Compound & Case & Theory & Remark & Result \\
\hline
MoO₂Cl₂* → MoO₂Cl* + Cl* on Mo(110) precovered with 10.7 Si/nm² & 1.12 nm² cell & rev-vdW-DF2 & this method missed its lab check on clean surfaces' barriers & transition-state energy relative to the gas-phase reactant -1.81 eV; ΔEa,app (covered − clean), with gas-phase reference states 2.68 eV \\
SiCl₂* dissociation into SiCl* and Cl* on Si-terminated C54 TiSi₂(111) with 17.6 Si adatoms per nm² & 1.36 nm² cell & optB88-vdW//rev-vdW-DF2 & the same calculation in rev-vdW-DF2 missed its lab check on clean surfaces' barriers; the layer has a lower arrangement that the search missed; the surface itself rearranges; the layer rearranges into a lower form than its reference; the search may have missed a lower arrangement of the layer & transition-state energy relative to the gas-phase reactant -2.18 eV; ΔEa,app (covered − clean), with gas-phase reference states -0.82 eV \\
surface reaction N₂H₄(ads) → NH₂NH(ads) + H(ads) on Cp-covered Ru(0001) (1.3 Cp nm⁻²) & 1.59 nm² cell & rev-vdW-DF2 & this method missed its lab check on clean surfaces' barriers; any barrier to entering the layer is left out & transition-state energy relative to the gas-phase reactant -0.54 eV \\
N₂H₄* → 2 NH₂* step on Rh(111) bearing an adlayer of 2.0 CH₂CHCH₂/nm² & 1.01 nm² cell & rev-vdW-DF2 & this method missed its lab check on clean surfaces' barriers; any barrier to entering the layer is left out & transition-state energy relative to the gas-phase reactant -0.87 eV \\
reaction Ir(EtCp)(cod)* → Ir(cyclo[C(CHCH3)CHCHCHCH])(cod)* + H* on Ir(111) precovered with 5.6 NH per nm² & 1.61 nm² cell, cod: 1,5-cyclooctadiene & RPBE//rev-vdW-DF2 & the layer has a lower arrangement that the search missed; the layer rearranges into a lower form than its reference; the search may have missed a lower arrangement of the layer & transition-state energy relative to the gas-phase reactant 2.03 eV \\
Al(CH₃)₂Cl* dissociation to Al(CH₃)Cl* and CH₃* on the Al-terminated θ-CuAl₂(001) surface at an acac precoverage of 2.2 nm⁻² & 1.83 nm² cell, acac: acetylacetonate & RPBE//rev-vdW-DF2 & the layer has a lower arrangement that the search missed; the surface itself rearranges; any barrier to entering the layer is left out & transition-state energy relative to the gas-phase reactant 1.29 eV \\